DFT results

When a CoCr<sub>4</sub>NiS<sub>8</sub>(100) slab (space group F-43m) (Ni termination above Cr<sub>2</sub>S<sub>4</sub>) is calculated with r2SCAN meta-GGA, the work function is 5.32 eV. When a BaFe<sub>2</sub>O<sub>8</sub>P<sub>2</sub>(001) slab (space group P1) (Fe termination above O, from the bulk band edges) is calculated with HSE06 hybrid DFT, the ionization energy is 5.54 eV.